Calculated properties

Compound  Case  Theory  Remark  Size of the quadrupole coupling C_Q of ⁷¹Ga (mean over 8 sites where that is Ga) [MHz]  Size of the quadrupole coupling C_Q of ⁷¹Ga (lowest of 8 sites where that is Ga) [MHz]  Size of the quadrupole coupling C_Q of ⁷¹Ga (highest of 8 sites where that is Ga) [MHz]  Scatter (1σ) of the size of the quadrupole coupling C_Q of ⁷¹Ga (over 8 sites where that is Ga) [MHz]
a-InGaZnO$_4$ (cooling rate 270 K/ps)  metal atom (of those within 4 Å) whose 1s level changes most at an O vacancy (charge +2)  HSE06 on r2SCAN geometries  such values missed their lab check; a learned potential made the glass; most sites include a lasting rearrangement of the glass  36.9  24.3  62.7  12.9